Simulation summary

PBEsol gives a neutral Ga vacancy (site 2 of 4) in Au3 Ga5 La2 (P-4m2) (30-atom supercell, elemental reference states) a ΔE_f of 0.97 eV.